Task: estimate the HSE result for selenium on the phosphorus site (Se_P) in orthorhombic cadmium diphosphide (position 4a, x/a = 0.01, y/b = 0.73, z/c = 0.15) (remark: further charges may be stable).
Answer: transition level ε(-/+) measured from the VBM 1.53 eV and transition level ε(-/+) measured down from the CBM 0.59 eV